- Ta3In (space group P4/mmm, tetragonal): r2SCAN atomic volume 18.7 Å^3/atom